Calculated properties

| Crystal | Symmetry | Case | Theory | Remark | Result |
|---|---|---|---|---|---|
| SrCa₅O₆ | C2/m | Li(Sr) defect | r²SCAN with HSE06 band edges | - | FWHM at 300 K of the luminescence from electron capture by a centre of charge 0 0.60 eV |
| MgSnF₆ | R3̄ | (112̄0) face, terminated by half a plane of F over half a plane of F and F, from the bulk band edges | hybrid DFT (HSE06) | - | ionization energy 12.69 eV |
| YGaS₃ | Ama2 | Zr(Y) defect, at the chemical potential limit most favorable to the defect | r²SCAN+rVV10 with HSE06 band edges | further charges may be stable | formation energy (E_F = E_g/2) 0.09 eV |
| HfNb₂Te₆ | C2/m | - | r²SCAN+rVV10 | - | cell volume per atom 28.0 Å3/atom |
| bixbyite Y₂O₃ | - | N(O)–F(O) center | hybrid DFT (HSE06) | - | metastable charge-state transition level (4+/3+) referenced to the VBM 0.86 eV; metastable charge-state transition level (4+/3+) under the CBM 4.80 eV; metastable charge-state transition level (3+/2+) referenced to the VBM 1.70 eV; metastable charge-state transition level (3+/2+) under the CBM 3.96 eV; metastable charge-state transition level (2+/1+) referenced to the VBM 1.29 eV; metastable charge-state transition level (2+/1+) under the CBM 4.37 eV |
| Si | Ia-3 | (110) surface, ending in Si over 2 Si | DFT (r2SCAN) | - | mean in-plane tensile surface stress 2.2 N/m |
| Ba₂LaNbO₆ | C2/m | (001) face, terminated by half a plane of La over O | DFT (r2SCAN) | - | offset of the empty surface band minimum below the bulk CBM 1.16 eV; mean in-plane tensile surface stress 0.7 N/m |
| Li₄GeO₄ | Cmcm | Ge(Li) defect, Wyckoff 8e, fractional coordinates (0.16, 0, 0), defect formation energy minimized over allowed chemical potentials | r²SCAN with HSE06 band edges | further charges may be stable | formation energy (E_F = E_g/2) 2.71 eV |